Compound  Space group  Theory  Calculated Eg [eV]
Pb2PtO4  Pbam  HSE06 hybrid DFT  1.40